First-principles data

According to SevenNet-l3i5 (machine-learned potential), ScPd2Si2 (I4/mmm) has a shear modulus (Hill average) of 28.89 GPa, a Young's modulus (Hill average) of 80.98 GPa, an elastic constant C11 of 148.8 GPa, an elastic constant C12 of 123.3 GPa, an elastic constant C13 of 122.8 GPa and an elastic constant C33 of 219.2 GPa.
According to PET-MAD-S 1.6 (machine-learned potential), ZrV$_4$Mo (F$\bar{4}$3m, #216) has a shear modulus (Hill average) of 58.07 GPa, a Young's modulus (Hill average) of 154.8 GPa, an elastic constant C11 of 241.0 GPa, an elastic constant C12 of 111.0 GPa, an elastic constant C44 of 53.86 GPa and a Poisson's ratio (Hill average) of 0.333.
At the PET-MAD-S 1.6 (machine-learned potential) level, OsRuAs$_4$ (P2/m, #10) shows a shear modulus (Hill average) of 120.5 GPa, a Young's modulus (Hill average) of 286.2 GPa, a Poisson's ratio (Hill average) of 0.188, a longitudinal speed of sound in a polycrystal of 5.726 km/s, a transverse speed of sound in a polycrystal of 3.549 km/s and an elastic Debye temperature of 452.2 K.
According to MACE-MPA-0 (machine-learned potential), AgCuIn$_2$SeS$_3$ (P1, #1) has a shear modulus (Hill average) of 16.55 GPa, a Young's modulus (Hill average) of 45.00 GPa, a highest zone-centre vibration of the computed cell of 290.1 cm⁻¹, an energy of mixing from AgCuIn2Se4 and AgCuIn2S4 in the I-4 structure of 1.594 meV/atom, a Poisson's ratio (Hill average) of 0.359 and a longitudinal speed of sound in a polycrystal of 3.923 km/s.
According to Stillinger-Weber (force field), Cd$_6$ZnS$_2$Se$_5$ (R3m, #160) has a shear modulus (Hill average) of 33.16 GPa, a Young's modulus (Hill average) of 83.45 GPa, an elastic constant C11 of 107.9 GPa, an elastic constant C12 of 36.31 GPa, an elastic constant C13 of 31.33 GPa and an elastic constant C33 of 104.4 GPa.
At the PET-OMat-S (machine-learned potential) level, LuTeH (P-6m2) shows a shear modulus (Hill average) of 60.14 GPa, a Young's modulus (Hill average) of 145.7 GPa, an elastic constant C11 of 145.2 GPa, an elastic constant C12 of 44.60 GPa, an elastic constant C13 of 49.87 GPa and an elastic constant C33 of 184.3 GPa.
According to PET-OMat-S (machine-learned potential), Ti$_3$Fe (Immm, #71) has a shear modulus (Hill average) of 65.36 GPa, a Young's modulus (Hill average) of 168.1 GPa, a Poisson's ratio (Hill average) of 0.286, a longitudinal speed of sound in a polycrystal of 6.280 km/s, a transverse speed of sound in a polycrystal of 3.437 km/s and an elastic Debye temperature of 463.0 K.
At the MACE-MPA-0 (machine-learned potential) level, Ba2AuAs (R3m) shows a shear modulus (Hill average) of 9.74 GPa, a Young's modulus (Hill average) of 25.63 GPa, an elastic constant C11 of 39.69 GPa, an elastic constant C12 of 19.52 GPa, an elastic constant C13 of 13.81 GPa and an elastic constant C33 of 35.57 GPa.